r2SCAN gives LaIn5Al [P4/mmm] a La 5d partial density of states at the Fermi level per eV per La atom of 0.50, a La 4f partial density of states at the Fermi level per eV per La atom of 0.19, an In 5s partial density of states at the Fermi level per eV per In atom of 0.10, an In 5p partial density of states at the Fermi level per eV per In atom of 0.32 and an Al 3p partial density of states at the Fermi level per eV per Al atom of 0.13.
r2SCAN gives Mg3CoPd2In3 [P-62m] a modulus of rigidity of 36.9 GPa, a modulus of elasticity of 96.3 GPa, a Poisson ratio (ν) of 0.30, a mass density of 7.02 g/cm^3, a bulk modulus of 80.5 GPa and an AU of 0.16.
r²SCAN+U predicts that Co2P5O15 [P2/c] has a mass density of 3.20 g/cm^3.
r²SCAN+rVV10 gives C5H5AgClN5O4 [P-1] an Ag 4d electron count per atom (filled states) of 9.8, a DOS-weighted average of E − E_VBM over occupied Ag 4d states of -2.28 eV, a C 2p electron count per atom (filled states) of 2.3, a DOS-weighted average of E − E_VBM over occupied C 2p states of -5.67 eV, an O 2p electron count per atom (filled states) of 4.7 and a DOS-weighted average of E − E_VBM over occupied O 2p states of -3.89 eV.
r2SCAN predicts that Cs2HfTe3O12 [R-3m] has an E above hull of 0.0 meV per atom, a cohesive energy of 4.50 eV per atom, a mass density of 6.13 g/cm^3 and a formation energy E_f calculated with spin–orbit coupling (SOC) of -1.785 eV per atom.
r²SCAN+rVV10 shifted to the HSE06 gap gives C12H11CuIN3S2 [P-1] an optical absorption edge at 1 μm⁻¹ (direct transitions only) of 2.79 eV, a calculated onset–gap separation (E_onset − E_gap) of 0.02 eV, an optical absorption edge at 10 μm⁻¹ (direct transitions only) of 3.52 eV, a coefficient of direct absorption for 589 nm light of 0.00 per μm and a theoretical maximum power conversion efficiency of a 0.5 μm thick solar cell from direct absorption of 6.6 %.
r2SCAN predicts that Li2GaBO4 [I-4] has a calculated bandgap energy of 5.35 eV.
r2SCAN predicts that Ni3CdN [Pm-3m] has an ε2^inter(3 eV) of 11 and an ε2^inter(5 eV) of 11.
r²SCAN+rVV10 shifted to the HSE06 gap gives PuBr2Cl2 [Cmmm] a refractive index for 589 nm light polarised parallel to the a-axis of 1.99, a refractive index nb at 589 nm of 2.30 and a c-axis refractive index at 589 nm of 2.23.
r2SCAN gives CaCoNi [Imma] an atomic volume of 15.6 Å3/atom.
r2SCAN predicts that Y4ON3 [Pm-3m] has an Y 4d partial density of states at the Fermi level per eV per Y atom of 0.26, an O 2p partial density of states at the Fermi level per eV per O atom of 0.027 and a N 2p partial density of states at the Fermi level per eV per N atom of 0.049.
HSE06 predicts that C12H14MoO3Si [P-1] has a calculated bandgap energy of 3.73 eV.